First-principles data

*H2O + *O → 2 *OH over CoAl(110) (Al/Co-terminated) / optB88-vdW//rev-vdW-DF2 (remark: not checked against measurements) / reaction energy relative to isolated adsorbed species, without coadsorbate interactions -0.46 eV
a-InGaZnO4 (low density, 5.53 g/cc), O atom (bonded to 1 Ga and 3 Zn at 1.84 to 2.14 Å), quenched structure 4, no defects / HSE06 on r2SCAN geometries (remark: such values missed their lab check; a learned potential made the glass) / ¹⁷O quadrupole coupling constant (C_Q) -4.25 MHz
adsorbate-free α-MoO3(010), ligand transfer O* + NbCl5 → O-NbCl4* + Cl*, which hands Cl to a top Mo atom (originally bonded to 6 O), surface area of 1.29 nm² per cell / r2SCAN+rVV10 (remark: the slab may be too thin) / new Cl–Mo bond length in the product 2.34 angstrom / new Nb–O bond length in the product 2.04 angstrom
clean Ru(0001), reaction PhSH → SPh* + H* (by S-H scission; PhSH = benzenethiol), A = 1.01 nm² per cell / r2SCAN+rVV10 (remark: the saddle may be that of another motion) / S–H separation at the saddle point for the bond that breaks 1.39 angstrom / lower bound on ν_imag of the transition state 85 cm⁻¹ / ZPE(TS) − ZPE(separated reactants) -0.06 eV
clean Mo(110), reaction Mo(MeCp)(CO)2(NO) → O* + C8H7MoNO2* (Mo(MeCp)(CO)2(NO) = dicarbonyl(methylcyclopentadienyl)(nitrosyl)molybdenum) at a full inhibitor layer of acetylacetone (enol) (bound by Hacac → C5H7O2* + ½ H2; 3.3 per nm²), less one molecule per cell,, 1.54 nm² periodic slab, gas held at 10 Pa / transition-state theory on r2SCAN+rVV10 (remark: not checked against measurements; a spectator ligand has slipped on or left its metal; from a constrained structure, not a true saddle; with estimated vibrations) / log₁₀ of the net reaction rate per surface site (s⁻¹) at 150 °C, side reactions ignored 4.2 / log₁₀ of the net reaction rate per surface site (s⁻¹) at 250 °C, side reactions ignored 4.1 / log₁₀ of the net reaction rate per surface site (s⁻¹) at 350 °C, side reactions ignored 3.6
gas-phase reaction SiF(OMe)3 → SiF(OMe)2 + OMe / PBE0-D3(BJ) / R(Si-O_LG) in the reactant, LG = leaving group 1.613 angstrom / Σ(Wiberg-Mayer bond orders) to the leaving ligand 0.79 / relaxed force constant of the breaking bond 526 N/m / Q_Bader(L), L = leaving ligand, reactant geometry -0.81 e / De to unrelaxed fragments 515 kJ mol⁻¹
hydroxylated (-111)-oriented monoclinic HfO2 surface with 2.3 × 10¹⁴ terminal and 2.3 × 10¹⁴ bridging OH per cm², band of the bend of OH bonded to two Hf (mixed with the Hf-O stretch of OH bonded to two Hf; the 5th highest in wavenumber of 5 such; one mode per cell) at the reacting site after the step (O)2HfCl2* + H2O → (O)2HfCl(OH)* + HCl (earlier: HfCl4 binds at O-H and loses Cl as HCl, then the grafted group loses Cl as HCl to another O-H), in-plane cell area of 1.3 nm² / GGA-PBEsol (remark: such values missed their lab check in r2SCAN+rVV10; the product may have lower forms) / ω_harm 596 cm⁻¹
4H-SiC, Vac_Si defect, cubic-like Si lattice site (k), N↑ − N↓ = 3 at charge -1 and 2 at charge -2 (moments in μB), local-minimum but not lowest-energy structure at charge -1 / r²SCAN / mass-weighted structural difference ΔQ = (Σ mi ΔR_i²)^½ between charge states -1 and -2 0.64 amu^½ Å / maximum displacement of any atom between the q = -1 and q = -2 geometries 0.05 angstrom
the aqueous conversion of [Mn(C4H4O6)(H2O)3] (octahedral, sextet, ligand bound by 1 alcohol OH and 2 carboxyl O, protonated at alcohol O and coordinated alcohol O) to [Mn(C4H4O6)(H2O)5] (octahedral, sextet, ligand bound by 1 carboxyl O, protonated at alcohol O ×2), balanced by liquid water; ligand, in any protonation state: L-tartrate / LC-ωPBE-D3(BJ)/SMD//B3LYP-D4 with no outer waters (remark: not checked against measurements) / standard ΔG at 25 °C 25.7 kJ mol⁻¹
gas-phase ion-pair formation e⁻ + HfCpMe3 → HfCpMe2⁺ + CH3⁻ + e⁻ / B2GP-PLYP-D3(BJ)//ωB97X-D3(BJ) (remark: not checked against measurements) / 0 K thermochemical threshold energy 9.33 eV
quartz (SiO2) [P3221], (C_Si–H_i) defect complex, charge +1, atom: C with 3 O at 1.28 to 1.29 Å, part of the defect / r²SCAN / ground-state Bader charge of C 2.42 e
monoclinic ZrO2 [P21/c], Ta on Zr's site, in its lowest form at each charge / DD-r2SCAN (remark: not checked against measurements) / min eig(Pij), elastic dipole tensor, q = +1, EF − E_VBM = 0 (positive for expansion) -9.3 eV / intermediate principal value of the elastic dipole tensor (positive = expansive) for charge state +1, Fermi level at the VBM -5.4 eV / elastic dipole tensor, max. principal value (q = +1, EF at VBM, > 0 for expansion) -3.5 eV
TaAs [I41md], substrate-free layer, 1.12 nm thick, parallel to the (112) plane, asymmetric slab of 10 atomic layers, Ta-terminated top surface / PBEsol on rescaled r2SCAN geometries (remark: this method missed its lab check on elements' work functions) / mean work function φ (upper and lower surfaces) 4.23 eV
Ni5Al3 [Cmmm], disorder due to antisite defects, direction-averaged, atomic motion neglected, long-range order 0.00, ordered limit 1, random limit 0 / PBEsol + Kubo-Greenwood (remark: not checked against measurements; a cell changed shape, which a film might not allow) / ρ_res 62.0 micro-ohm cm
zincblende GeSi [F-43m], Se_Ge defect, ordered configuration, +1 charge state, spin moment 1 μB, carrier scattering excluded, defect density 1e20 cm⁻³ / r2SCAN + T-matrix and Boltzmann transport (remark: this method missed its lab check on dopants that give free carriers; leaves out scattering by the defect's spin or reorientation; the real, disordered material conducts heat much less well) / avg. phonon-defect relaxation rate 1/τ_def (f = 0.5 THz) 0.094 ns⁻¹ / avg. phonon-defect relaxation rate 1/τ_def (f = 1 THz) 1.8 ns⁻¹ / avg. phonon-defect relaxation rate 1/τ_def (f = 1.5 THz) 14 ns⁻¹ / avg. phonon-defect relaxation rate 1/τ_def (f = 2 THz) 87 ns⁻¹ / avg. phonon-defect relaxation rate 1/τ_def (f = 3 THz) 73 ns⁻¹ / avg. phonon-defect relaxation rate 1/τ_def (f = 4 THz) 48 ns⁻¹
an isolated pair of neutral Tc and Pb atoms, lowest electronic state found, head-on collision, by centre-of-mass energy / scalar-relativistic r2SCAN (remark: not checked against measurements) / distance of closest approach at 300 eV 0.996 angstrom / distance of closest approach at 1000 eV 0.748 angstrom / distance of closest approach at 3000 eV 0.547 angstrom
zinc-blende GaP [F-43m], Si on P's site / r2SCAN with HSE06 band edges (remark: this method missed its lab check) / highest stable defect charge state 0.00 e / lower limit of the stable charge states -1 e
a-In–Ga–Zn–O with cation ratio In:Ga:Zn = 1:3:2, O atom (bonded to 1 In and 2 Ga; 2.97 Å from the defect) at an O vacancy holding one H (charge +1; as H on metal; the missing O was bonded to 1 In, 1 Ga and 2 Zn; nearest metals Ga at 1.7 Å, Zn at 2.1 Å, Zn at 2.3 Å, In at 2.8 Å and Ga at 3.5 Å) / r²SCAN (remark: not checked against measurements; a learned potential made the glass; without the cell's charged background, about 0.2 eV higher per unit of positive charge; with the core hole its sign may differ) / initial-state O 1s core-level binding energy shift relative to the O average in the defect-free film 0.30 eV / initial-state O 1s core-level binding energy shift relative to the same atom in the defect-free structure 0.22 eV
reaction Rh(EtCp)(CO)2* + O* → Rh(EtCp)(CO)* + CO2* on Rh(111) / optB88-vdW//rev-vdW-DF2 (remark: the same calculation in rev-vdW-DF2 missed its lab check) / Ea relative to separately adsorbed reactants 1.30 eV
diamond cubic Si, Sc_Si defect, 1E20 defects/cm3 of charge +1, Sc relaxes away from the ideal site, phonon scattering by carriers not included / HSE06 (partly with r2SCAN force constants) + T-matrix and Boltzmann transport (remark: the same calculation in r2SCAN missed its lab check on dopants that give free carriers; rough, as its electronic state depends on the k-points; rough, as it relaxed to another structure than r2SCAN's; that move may be an artifact of one k-point; rough, as its distortion may be an artifact of one k-point) / lattice thermal conductivity reduction at 300 K 70 % / added lattice thermal resistivity Δ(1/κL) at 300 K 13 m K/kW
hexagonal GaN, Ta_i defect / HSE (remark: a lower state may be missing; the guest may have taken a host atom's site; this method missed its lab check on levels) / zero-phonon transition energy for hole capture by the q = +2 defect 2.27 eV / Franck-Condon shift dFC for capture of a hole by a center of charge +2 0.57 eV / mean energy of the phonons coupled to hole capture by a centre of charge +2 72 meV / lower bound to the Huang-Rhys S factor for hole capture at a centre in charge state +2 8.0 / classical energy barrier for hole capture by multiphonon emission at charge +2 1.25 eV / luminescence peak if a centre of charge +2 captures a hole radiatively 1.69 eV
amorphous indium-zinc oxide (1:3 In:Zn), O atom (neighbours Zn at 2.06 Å (which has 4 O), In at 2.11 Å (5 O), In at 2.25 Å (6 O), In at 2.33 Å (6 O), Zn at 2.50 Å (5 O); H at 2.30 Å; 2.3 Å from the defect) at interstitial H (charge 0; as H on metal; nearest metals Zn at 1.7 Å, Zn at 1.8 Å, Zn at 2.8 Å, Zn at 2.9 Å and In at 2.9 Å) / r²SCAN (remark: a learned potential made the glass; the structure isn't a minimum in HSE06; this form is never the stable one in HSE06) / isotropic hyperfine interaction constant of the ¹⁷O nucleus -39.7 MHz / smallest-magnitude principal component of the oxygen-17 hyperfine interaction -22.6 MHz / oxygen-17 principal hyperfine parameter A of intermediate magnitude -22.6 MHz / principal ¹⁷O hyperfine coupling constant of largest magnitude -73.9 MHz
isolated neutral Mg–Te diatomic system, lowest-energy electronic solution found / scalar-relativistic r2SCAN / E(HOMO) at a distance of 2 Å -5.34 eV / E(HOMO) at a distance of 2.2 Å -5.06 eV / E(HOMO) at a distance of 2.4 Å -4.87 eV
a-In–Ga–Zn–O with cation ratio In:Ga:Zn = 5:1:3, O atom (bonded to 1 In and 3 Zn at 1.84 to 2.21 Å), quenched structure 1, no defects / HSE06 on r2SCAN geometries (remark: such values missed their lab check; a learned potential made the glass) / ¹⁷O quadrupole coupling constant (C_Q) -2.47 MHz